Calculated properties

γ-TiAl (P4/mmm)
functional: PBE
volume per atom: 16 A^3/atom